Calculated properties

When MgCdTe$_{2}$ (C2/m, No. 12) is calculated with PBEsol (remark: doubtful: the average over energy may be far from the value at the Fermi level itself, and can even change the other way), the electronic density of states near the Fermi level (within about 0.4 eV) is 0.327 states/eV per atom.
We ran HSE06+D3(BJ) on Cl on the S site (site 3 of 3) in ZrPtS$_{3}$Se (P3m1, No. 156) (1 in 12) and found that its computed largest energy gap near the Fermi level is 0.722 eV and its computed electronic gap between occupied and empty levels is 0.000 eV.